Computed values

| Formula | Symmetry | Theory | Frequency of the lowest Γ-point optical mode (negative values denote imaginary frequencies) [1/cm] |
|---|---|---|---|
| TiPtSi<sub>2</sub> | P2<sub>1</sub>/m, monoclinic | PET-OMAD-S (machine-learned potential) | 102.2 |
| Li4AgCl5 | I4/mmm | GGA-PBEsol | 31.99 |
| NaAlAsI | Fmmm, orthorhombic | PET-OMAD-S (machine-learned potential) | 35.31 |
| ordered Ta<sub>0.2</sub>Nb<sub>0.8</sub>N | I4/m, tetragonal | PET-MAD-S 1.6 (machine-learned potential) | 92.08 |
| NiCuAl | I4mm | GGA-PBEsol | 205.8 |
| ordered Sc<sub>0.5</sub>In<sub>0.5</sub>N | R-3m, rhombohedral | PET-OMAD-S (machine-learned potential) | 145.9 |
| Na3Cl2Br | P-6m2 | GGA-PBE | 54.11 |
| ZrSnS<sub>4</sub> | P2/m, monoclinic | PBE+D3(BJ) | 40.22 |
| FePtNi<sub>2</sub> | Pmmm, orthorhombic | SevenNet-l3i5 (machine-learned potential) | 77.10 |
| PdNiGaAs | Pmn2<sub>1</sub>, orthorhombic | MACE-MPA-0 (machine-learned potential) | 71.47 |
| GaAlNP | P3m1, trigonal | SevenNet-l3i5 (machine-learned potential) | 65.14 |
| PdNiSi | P3m1 | SevenNet-0 (machine-learned potential) | 95.10 |
| ordered Hf<sub>0.5</sub>Zr<sub>0.5</sub>N | I4<sub>1</sub>/amd, tetragonal | PET-OMat-S (machine-learned potential) | 118.0 |
| As2SSe2 | Cm | MACE-MPA-0+D3(BJ) (machine-learned potential) | 33.49 |
| Ti2PtNiSi2 | Pmc21 | PET-OMat-S+D3(BJ) (machine-learned potential) | 104.7 |
| Al2CO | R3m | GGA-PBEsol | 185.8 |